Calculated properties

- wurtzite-phase AlN (0001) layer between two grounded Ru (0001) contacts, 8 cation planes thick, hcp Ru strained to fit the film, abrupt single-domain model, with 2/3 N added for each outermost cation at its top interface, polarized away from the top interface: r2SCAN+rVV10 (remark: not checked against measurements) out-of-plane zero-field polarization of the structure at the film center, relative to the layered hexagonal phase 138.7 μC/cm2, electric flux density at the center of the film 141.8 μC/cm2, perpendicular strain ε⊥ at the centre of the film, measured from bulk with the same in-plane lattice 0.4 %, average out-of-plane polar off-centering of cations relative to anions in the bulk 0.59 Å
- MFM capacitor at 0 V (ferroelectric: tetragonal P4mm BaTiO3 (001), both electrodes: Al (001)), 17 cation planes thick, ending in BaO, fcc Al strained to fit the film, started as one domain, polarity named as it started: r2SCAN+rVV10 (remark: not checked against measurements; the film split into two opposed domains, so its polarization and field are only means; an electrode reconstructed; carriers spilled into the film in r2SCAN+rVV10, so barriers and fields reflect a pinned band edge, not the interface) zero-field polarization Pz of the local structure in the middle of the film 8.9 μC/cm2
- WSi2(110)/w-ZnO(0001)/WSi2(110) heterostructure under short-circuit boundary conditions, thickness of 8 cation monolayers, tetragonal WSi2 clamped to the film in plane, abrupt single-domain approximation: r2SCAN+rVV10 (remark: not checked against measurements; the electrode is strained by up to 5.8%; carriers spilled into the film in r2SCAN+rVV10, so barriers and fields reflect a pinned band edge, not the interface) out-of-plane zero-field polarization of the structure at the film center, relative to the layered hexagonal phase 88.4 μC/cm2, electric flux density at the center of the film 91.2 μC/cm2
- shorted capacitor of monoclinic (P21/c) Hf0.5Zr0.5O2 (001) between Ni(001) electrodes, 8 cation planes thick, ordered alloy, clamped to the polar phase's lattice, twofold axis a along the polar phase's long axis, fcc Ni strained to fit the film, abrupt single-domain model: r2SCAN+rVV10 (remark: not checked against measurements) out-of-plane zero-field polarization of the structure at the film center, relative to cubic fluorite 0.0 μC/cm2, electric flux density at the center of the film 0.0 μC/cm2, perpendicular strain ε⊥ at the centre of the film, measured from bulk with the same in-plane lattice 0.3 %
- MFM capacitor of tetragonal (P4mm) KNbO3 (001) with its Co-terminated CoAl(001) top and bottom electrodes shorted, 16 cation planes thick, ending in NbO2 below and KO above, CsCl-type CoAl strained to fit the film, abrupt single-domain model, polarized toward the top interface, reached by spontaneous reversal from the opposite polarity: r2SCAN+rVV10 (remark: not checked against measurements; carriers spilled into the film in r2SCAN+rVV10, so barriers and fields reflect a pinned band edge, not the interface) zero-field polarization Pz of the local structure in the middle of the film 30.8 μC/cm2
- orthorhombic (Pca2_1) Hf0.5Zr0.5O2(001) ferroelectric capacitor with Ti-terminated TiN(111) electrodes at zero bias, t = 8 cation planes, cation-ordered alloy, rock-salt TiN strained to lattice-match the film, sharp single-domain model, P measured from the cubic fluorite phase, Pt substituted for the electrode metal in its first plane at the top interface, P directed away from the top interface: r2SCAN+rVV10 (remark: not checked against measurements; an electrode reconstructed; the film became distorted at an interface) out-of-plane zero-field polarization of the structure at the film center, relative to cubic fluorite 29.4 μC/cm2, electric flux density at the center of the film 24.0 μC/cm2, perpendicular strain ε⊥ at the centre of the film, measured from bulk with the same in-plane lattice 0.7 %